DFT (PBEsol) run on Mg2C3 (space group Pnnm), Re substituting for Mg, 6.25% Re (remark: doubtful) finished: cell spin magnetic moment = 0.100 Bohr magnetons, max. atomic spin moment ms = 0.028 Bohr magnetons
DFT (PBEsol) run on W-Cr-Mn compound WCrMn4 (space group F-43m), Mn_{W}⁰ defect, 24-atom simulation cell (remark: doubtful) finished: cell spin magnetic moment = 0.064 Bohr magnetons
DFT (PBEsol) run on Si2N2O (space group Cmc21), Mo substituting for Si, 1 in 24 finished: cell spin magnetic moment = 2 Bohr magnetons
DFT (LDA) run on Mg3BN3 (space group P4/mmm), neutral B interstitial, 56-atom cell finished: cell spin magnetic moment = 0.927 Bohr magnetons, max. atomic spin moment ms = 0.133 Bohr magnetons
DFT (r2SCAN) run on M-type lutetium orthotantalate (space group C2/c), Re_{Lu} defect, 25% Re substitution finished: cell spin magnetic moment = 2 Bohr magnetons
DFT (LDA) run on CsLiFeS2 (space group Cmme), Br substituting for S, 1 in 12 finished: cell spin magnetic moment = 23 Bohr magnetons, max. atomic spin moment ms = 3.195 Bohr magnetons
WC run on potassium strontium tin bromide K2SrSnBr6 (space group R3), Te_{Br} defect (site 2 of 2), 16.7% Te substitution (remark: doubtful) finished: cell spin magnetic moment = 0.500 Bohr magnetons, max. atomic spin moment ms = 0.158 Bohr magnetons
DFT (PBEsol) run on CdSiP2 (space group I-42d), Mn substituting for Cd, 1 in 10 finished: cell spin magnetic moment = 5 Bohr magnetons, max. atomic spin moment ms = 3.914 Bohr magnetons
MGGAC run on Sc6WO12 (space group R-3), Na substituting for Sc, 8.33% Na finished: cell spin magnetic moment = 1.997 Bohr magnetons, max. atomic spin moment ms = 0.519 Bohr magnetons
DFT (LDA) run on MgV2O6 (magnesium metavanadate) (space group C2/m), H_{O} defect (2-fold site), 1 out of 36 finished: cell spin magnetic moment = 1 Bohr magnetons, max. atomic spin moment ms = 0.887 Bohr magnetons
DFT (r2SCAN) run on A-type Y2O3 (space group P-3m1), Ba substituting for Y, 1 in 18 finished: cell spin magnetic moment = 0.926 Bohr magnetons, max. atomic spin moment ms = 0.136 Bohr magnetons
DFT (r2SCAN) run on Mg2SiO4 (dimagnesium silicate) (space group Fd-3m), Co_{Mg} defect, 1 out of 16 finished: cell spin magnetic moment = 3 Bohr magnetons, max. atomic spin moment ms = 2.606 Bohr magnetons
DFT (r2SCAN) run on Cd4Hg3S6Se (space group R3m), V_{S}⁰ defect (site 6 of 6), 42-atom simulation cell finished: cell spin magnetic moment = 0.000 Bohr magnetons, max. atomic spin moment ms = 0.000 Bohr magnetons
DFT (PBEsol) run on strontium scandium oxide Sr3Sc4O9 (space group R3), Y_{Sr} defect (site 3 of 3), 1 out of 6 finished: cell spin magnetic moment = 1 Bohr magnetons, max. atomic spin moment ms = 0.071 Bohr magnetons
DFT (r2SCAN) run on Mn2CoAl (space group F-43m), Au substituting for Al, 6.25% Au (remark: doubtful: the run may have ended in a false, metastable or unconverged electronic or spin state) finished: cell spin magnetic moment = 126 Bohr magnetons, max. atomic spin moment ms = 3.637 Bohr magnetons
BEEF-vdW run on zinc tantalum oxide Zn3Ta2O8 (space group C2/c), Au_{Zn} defect (site 2 of 2), 1 out of 6 finished: cell spin magnetic moment = 0.999 Bohr magnetons, max. atomic spin moment ms = 0.467 Bohr magnetons
r2SCAN+D3(BJ)-ATM run on Sr3VSi2O8 (space group P-3m1), neutral vanadium on the Si site, 42-atom simulation cell finished: cell spin magnetic moment = 10 Bohr magnetons, max. atomic spin moment ms = 2.188 Bohr magnetons
DFT (LDA) run on strontium aluminum arsenide SrAl2As2 (space group R-3m), Ge_{Al} defect, 1 out of 14 (remark: doubtful) finished: cell spin magnetic moment = 0.000 Bohr magnetons, max. atomic spin moment ms = 0.000 Bohr magnetons
DFT (PBEsol) run on ZnSO4 (zinc(II) sulfate) (space group Pnma), As_{O} defect (site 2 of 3), 3.12% As substitution finished: cell spin magnetic moment = 1.001 Bohr magnetons, max. atomic spin moment ms = 0.399 Bohr magnetons
DFT (PBEsol) run on Heusler MnCo2Sn, Zn_{Co} defect, 1 out of 16 (remark: doubtful) finished: cell spin magnetic moment = 39.1 Bohr magnetons
r2SCAN+rVV10 run on Co-Pt-Sn compound CoPt6Sn (space group P4/mmm), Pt_{Co}⁰ defect, 32-atom simulation cell (remark: doubtful) finished: cell spin magnetic moment = 2.04 Bohr magnetons
HSE03 run on VTe2 (vanadium(IV) telluride) (space group P-3m1), Pt_{V} defect, 1 out of 9 finished: cell spin magnetic moment = 11.29 Bohr magnetons, max. atomic spin moment ms = 1.998 Bohr magnetons
r2SCAN+D3(BJ)-ATM run on francium palladium bromide Fr2PdBr6 (space group Fm-3m), V_{Br}⁰ defect, 36-atom simulation cell finished: cell spin magnetic moment = 1 Bohr magnetons, max. atomic spin moment ms = 0.448 Bohr magnetons
DFT (LDA) run on Zn5STe4 (space group Cm), Sb substituting for Zn (next to 4 Te), 1 in 25 finished: cell spin magnetic moment = 0.902 Bohr magnetons, max. atomic spin moment ms = 0.573 Bohr magnetons